At the CCSD(T)//ωB97X-D3(BJ) level, the gas-phase formation of WO2BrCl and HCl from WO2Cl2 and HBr by protonolysis (remark: the same calculation in ωB97M-V missed its lab check on transition metals' reaction enthalpies) shows a reaction enthalpy at 298 K of -5.0 kJ/mol. At the ωB97X-D3(BJ) level, the transition state of the gas-phase abstraction Mo((CH3)3CN)2Cl2 + OH → Mo(CH3C(CH2)(CH3)N)((CH3)3CN)Cl2 + H2O (on the doublet potential energy surface) shows a magnitude of the imaginary frequency of 1124 cm-1, a total Hirshfeld charge on the first reactant's atoms of 0.11 e and a net spin population on the first reactant's atoms of 0.41. According to r2SCAN+rVV10, the band of the rock of CH3 bonded to C (mixed with the C-C stretch of CH3 bonded to C; the 2nd highest in wavenumber of 3 such; one mode per cell) at the reacting site after the step O-H* + SiMe3(OEt) → O-SiMe2(OEt)* + CH4 on α-cristobalite SiO2(101) with 4.9 single silanols per nm² (1.6 nm² cell) (remark: the product may have lower forms) has a share of the named motion in the band of 47 %. According to HSE06 hybrid DFT, Hf0.75Zr0.25O2 (polar orthorhombic Pca2₁) doped with Ba on 6.25% of the cation sublattice and charge-balanced by vacancies on 3.12% of O sites (fully relaxed (zero stress), one Hf23Zr7Ba2O62 SQS realization, single ferroelectric domain, Voigt axes 1 ∥ long lattice vector and 3 ∥ P counted from fluorite) (remark: not checked against measurements) has an elastic constant C44 of 89 GPa, an elastic constant C55 of 72 GPa and an elastic constant C66 of 100 GPa. At the ωB97M-V/SMD//B3LYP-D4 level, the reaction of H3PO4 with YF2(H2O)–OY(OH)2(H2O) (model compound for Y2O3) that cleaves the Y–O linkage in aqueous solution (pathway with the entering group first bound to the metal, at 1 M etchant with 3 more explicit waters) (remark: this method missed its lab check; the change with temperature is unreliable; rough, as its top isn't a saddle; the metal has fewer neighbors than in many solids, so may react far more easily than its film; the metal may hold too few waters; ωB97M-V's barriers on metals are below measured ones; forms with a further bridge, which can be much lower, were left out) shows a Gibbs energy barrier at 80 °C (largest rise from the reactants or any minimum reached first) of 44.8 kJ/mol, a log10 of the Eyring rate per bond in s⁻¹ (80 °C, 1 mol/L of etchant) of 6.2, a Gibbs energy barrier at 160 °C (largest rise from the reactants or any minimum reached first) of 49.1 kJ/mol and a log10 of the Eyring rate per bond in s⁻¹ (160 °C, 1 mol/L of etchant) of 7.0. At the HSE06 on r2SCAN geometries level, an In atom (with a share of the trapped electrons; neighbours O at 2.19, 2.22, 2.26, 2.29 and 2.64 Å; nearest metal Ga at 2.66 Å; 1.75 Å from the defect) at an O vacancy (charge 0; the missing O was bonded to 1 In and 2 Ga; nearest metals In at 1.8 Å, Ga at 1.8 Å, Ga at 2.7 Å, Ga at 3.0 Å and In at 3.6 Å) in a-InGaO (In:Ga = 2:1) (remark: such values missed their lab check, which had only other elements; a learned potential made the glass; the structure isn't a minimum in HSE06; it may ionize in a larger cell) shows a quadrupole coupling C_Q of ¹¹⁵In of 299 MHz and a field-gradient asymmetry η of 0.46. At the DD-PBE0 on HSE06 geometries level, Sc on Hf's site in monoclinic HfO2 in P21/c (charge +1, spin 1, about C1 symmetry, nucleus: Sc with 7 O at 2.11 to 2.21 Å, part of the defect, 2.16 Å from the atom with the most spin) (remark: a lower, rearranged state exists) shows a net spin on the atom (in its Voronoi cell) of -0.016 electrons. At the optB88-vdW//rev-vdW-DF2 level, CH3CH2OH* → CH3CH2O* + H* on Ru(0001) at a precoverage of 1.3 COD per nm² (1.59 nm² cell, cod: 1,5-cyclooctadiene) (remark: the same calculation in rev-vdW-DF2 missed its lab check on clean surfaces' barriers; it binds differently on the clean surface; the clean surface's cell may differ in width) shows an energy of the transition state less that on the clean surface, both relative to the gas of 0.00 eV. According to optB88-vdW//rev-vdW-DF2, the reaction Ni(CH2CHCH2)(Cp)* → Ni(CH2CHCH)(Cp)* + H* on Ni-terminated δ-Ni2Si(100) (axes b < a < c) precovered with 1.9 CH2CHCH2 per nm² (1.05 nm² surface supercell) (remark: the same calculation in rev-vdW-DF2 missed its lab check on clean surfaces' barriers; the layer rearranges into a higher form than its reference, and a lower one may exist; an adsorbate's ring lies on the surface, and has nearly left its metal) has an activation barrier from the adsorbed reactant of 0.76 eV. At the harmonic transition-state theory on rev-vdW-DF2 level, the reaction NiCp(NO)* → Ni(NO)* + (Cp)* on Ni/Si-terminated NiSi(111) precovered with 2.6 N(CH3)2 per nm² (1.16 nm² cell) (remark: this method missed its lab check on clean surfaces' barriers; the layer rearranges into a higher form than its reference, and a lower one may exist; an adsorbed state may be short-lived; the path may rise further; only an estimate, as no saddle converged; may be too fast, as any rise to the separated fragments isn't counted) shows a log10 of the forward rate constant in s⁻¹ (200 °C) of -3.6, a log10 of the forward rate constant in s⁻¹ (300 °C) of -0.8 and a log10 of the forward rate constant in s⁻¹ (400 °C) of 1.2. According to ωB97M-V//r2SCAN+rVV10, the reaction La* + Cl* + H2(g) → LaH* + HCl(g) at a top La atom (originally bonded to 8 Cl) on LaCl3(10-10) (1.96 nm² cell) (remark: not checked against measurements) has a reaction energy of the ligand's uptake of 2.32 eV. According to r2SCAN meta-GGA, the Al–W complex (Al_In–W_In) in bixbyite diindium trioxide (charge +3, on the In site with 6 O at 2.13 to 2.23 Å, atom: W with 6 O at 1.85 to 2.11 Å, part of the defect) has a Bader charge of W (ground state) of 3.01 e. At the r2SCAN on HSE06 geometries level, F on O's site next to P on Si's site in ZrSiO4 in I41/amd (charge -1, spin 1/2, about C1 symmetry) (remark: this charge is never the stable one) shows a net spin on all the F atoms of 0.06 electrons, a net spin on all the O atoms of 0.21 electrons, a net spin on all the P atoms of 0.04 electrons, a net spin on all the Si atoms of 0.02 electrons and a net spin on all the Zr atoms of 0.68 electrons. According to HSE06 hybrid DFT, Al on Y's site in cubic Y2O3 in Ia-3 (on the Y site with 6 O neighbours at a mean 2.28 Å, net spin 1 μB at charge +1 and 0 μB at charge 0) (remark: the host also self-traps holes; such energies were too low in their lab check) has a vertical photoionization energy (hole release from charge +1) of 2.14 eV. According to HISS, a Rh dopant on a Ti site (Rh_Ti) in rutile titanium(IV) oxide (net moment 2 μB in the +1 state and 1 μB in the 0 state, metastable atomic configuration in the +1 and 0 states) (remark: depends on the cell's size; this method missed its lab check) has a transition level above valence band (+1/0) of 0.97 eV and a transition level below conduction band (+1/0) of 3.19 eV. At the rev-vdW-DF2 level, the reaction Si3H8* → SiH3SiH2* + SiH3* on Si-terminated tetragonal WSi2(112) precovered with 4.8 CH3 per nm² (1.24 nm² cell) (remark: the barrier may be too high, as the path starts above the reactants' lowest state; the layer rearranges into a higher form than its reference, and a lower one may exist; DFT didn't follow the whole path) shows a Si-Si distance in the transition state (breaking bond) of 2.55 Å, a magnitude of the transition state's imaginary frequency (rigid slab) of 175 cm-1, a net Bader charge on the adsorbate in the transition state of 0.00 e and a zero-point correction to the forward barrier of -0.03 eV. According to r2SCAN with a full core hole, an O atom (neighbours Zn at 1.89 Å (which has 4 O), Zn at 1.99 Å (4 O), In at 2.08 Å (5 O)) in amorphous InGaZnO4 of low density (5.24 g/cm³) (defect-free, quenched sample 6, 1 eV broadening, energy scale calibrated to ZnO's measured peak) (remark: not checked against measurements; a learned potential made the glass) has a peak cross-section of the O K-edge absorption (1st of 2 peaks) of 0.93 Mb and a peak cross-section of the O K-edge absorption (2nd of 2 peaks) of 0.57 Mb. At the r2SCAN meta-GGA level, a freestanding 0.55 nm (001) film of zirconium disilicide in #63 (3-atomic-layer-thick film) (remark: this method missed its lab check on elements' work functions) shows a work function of 4.30 eV. At the HSE06 at r2SCAN's lattice level, the Si–Li complex (Si_As–Li_i) in cubic gallium monoarsenide (charge 0, C3v symmetry, local vibrational mode: the highest of 4, shared by the defect's Si and Li) shows a harmonic wavenumber (64-site cell, one k-point) of 474 cm-1. At the r2SCAN+rVV10 level, C2H6 adsorbed on the bare (100) facet of Cu (non-dissociative adsorption, θ = 0.99 nm⁻²) shows a net Bader charge on the adsorbate of -0.03 e and a work function change on adsorption of -0.30 eV. According to r2SCAN ΔSCF on HSE06+D3(BJ) geometries, an Al atom (bonded to 4 O at 1.68 to 1.84 Å; 1.7 Å from the defect's centre; 2.4 Å into the amorphous Al2O3 from the interface) at an O dangling bond (backed by two Al) (charge -1; 1.5 Å into the amorphous Al2O3 from the interface) in a stack of a-Al2O3 on monolayer WSe2 (remark: atoms' shifts narrowly missed their lab check; one small model of the interface; the frozen core made Al's shifts 12% off in test molecules) has a core-level Al 2p binding-energy shift (relative to the same atom without the defect) of -1.41 eV. According to ωB97M-V/SMD//B3LYP-D4, hydrolysis of the Sc–N bond in the ScN cluster model ScCl2(H2O)-NHSc(OH)2(H2O) by H2O in aqueous solution (3 extra explicit H2O, pure water, hydrolysis reaction) (remark: this method missed its lab check; the metal has fewer neighbors than in many solids, so may react far more easily than its film; the metal may hold too few waters; ωB97M-V's barriers on metals are below measured ones; forms with a further bridge, which can be much lower, were left out) has a gas-phase electronic part of the Gibbs energy barrier at 25 °C of 111.1 kJ/mol, a continuum solvation part of the Gibbs energy barrier at 25 °C of -39.8 kJ/mol, a zero-point part of the Gibbs energy barrier at 25 °C of -7.8 kJ/mol, a thermal enthalpy part of the Gibbs energy barrier at 25 °C of -4.2 kJ/mol and an entropic (-TΔS) part of the Gibbs energy barrier at 25 °C of 9.3 kJ/mol. According to r2SCAN+rVV10, the reaction O-SiH2(NEt2)* + H2O → O-SiH2(OH)* + HNEt2 (co-reactant's ligand exchange; following O-H* + SiH2(NEt2)2 → O-SiH2(NEt2)* + HNEt2; the grafted Si is bonded to one O of the surface) on hydroxylated α-Al2O3(0001) (15.3 bridging OH nm⁻²) (1.37 nm² surface cell) has a zero-point correction to the activation barrier (from the adsorbed state) of -0.05 eV, a zero-point correction to the transition-state energy (relative to the separated reactants) of 0.04 eV, a zero-point correction to the adsorption energy before reaction of 0.09 eV and a zero-point correction to the reaction energy (from the separated reactants to the separated products) of 0.11 eV. According to PBEsol on r2SCAN geometries, Ru solute atom at an Pt lattice site, coherent TB on (111), in platinum in #225 (remark: not checked against measurements; this method finds another magnetic state) has a segregation energy (on the site nearest the fault plane, negative if bound) of -0.009 eV and a segregation energy (on the lowest site near the fault, negative if bound) of -0.025 eV.